Computed values

When Sn2SeTe (Pmmn) is calculated with LDA, the D(E) averaged from about 0.2 eV below to about 0.2 eV above EF is 0.156 states/eV per atom.